Calculated properties

Formula	Space group	System	Functional	Remark	Result	measured
zinc gallate spinel	-	T/K = 600	DFT-r2SCAN	-	frequency below which phonons contribute 50% of κ_L 59 cm^-1; frequency below which phonons contribute 90% of κ_L 188 cm^-1	-
2H-CuScO2	P63/mmc	at 600 K	DFT-r2SCAN	-	cubic anharmonic force as a percentage of the harmonic force at classical thermal displacements 26; % of heat-carrying phonon scattering from 4ph processes 21; Wigner coherence term as a percentage of total κ_L 3	-
BaMoO6Se	No. 14	-	DFT-r2SCAN	-	maximum polar-mode LO frequency ω_LO 919 cm^-1	-
CaBe2Ge2-type Pt2SrAs2	-	-	DFT-r2SCAN	-	Pt–As nearest-neighbor distance 2.51 angstrom; Sr–As nearest-neighbor distance 3.33 angstrom	-
gallium aluminum antimonide (Ga7AlSb8)	No. 216	-	DFT-r2SCAN	-	Fröhlich coupling constant α_h 0.057; Frohlich parameter (electron) 0.020	-
CaCrO5As	No. 15	T/K = 600	r2SCAN+U	-	cubic anharmonic force as a percentage of the harmonic force at classical thermal displacements 21; % of heat-carrying phonon scattering from 4ph processes 16; Wigner coherence term as a percentage of total κ_L 26	-
shandite-type SnInCo3S2	-	-	DFT-r2SCAN	-	maximum polar-mode LO frequency ω_LO 407 cm^-1	-
monoclinic zinc orthoborate	-	-	DFT-r2SCAN	-	high-frequency relative permittivity 3.04; ε_0 − ε_∞ 4.35; RI 1.74; birefringence δ 0.108; optical reflectivity at photon energies below E_g 0.073; electronic contribution to the polarizability 11.8 Å³ per formula unit	Zn3(BO3)2 (phase not stated): refractive index = 1.669 (at 589 nm, least principal value)
Cr3C2	Pnma	C 1s core level, reference: graphite, in space group 194	DFT-r2SCAN	-	binding energy below the Fermi energy 282.97 eV; BE shift -1.43 eV; core-level shift excluding final-state screening -0.10 eV; core-hole screening contribution to the binding energy shift -1.33 eV	-
Sr6SeS5	No. 12	-	r2SCAN+rVV10	-	calculated minimum direct band gap 3.20 eV	-
pyrochlore Pt2Nd2O7	-	n-type conduction	r2SCAN with spin–orbit coupling	The undoped crystal's own electrons and holes change the coefficient by 10 μV/K or more up to 10¹⁸ per cm³ at 900 K, and the second set's often at heavier doping and lower temperature too. Those values hang on the gap, and on giving electrons and holes the same relaxation time. r2SCAN usually makes a gap too narrow. In the DFT code and without spin-orbit coupling, HSE06 gives these bands a gap of 2.67 eV	peak relaxation-time-normalized power factor at 300 K 7.9 ×10¹⁰ W/(m K² s); peak relaxation-time-normalized power factor at 600 K 20 ×10¹⁰ W/(m K² s); peak relaxation-time-normalized power factor at 900 K 32 ×10¹⁰ W/(m K² s)	-
FeTiTaO6	P42nm	-	r2SCAN+U	-	one-dimensional r.m.s. amplitude of vibration of iron atoms at 0 K 0.040 angstrom; one-dimensional r.m.s. amplitude of vibration of titanium atoms at 0 K 0.042 angstrom; one-dimensional r.m.s. amplitude of vibration of tantalum atoms at 0 K 0.030 angstrom; one-dimensional r.m.s. amplitude of vibration of oxygen atoms at 0 K 0.053 angstrom	-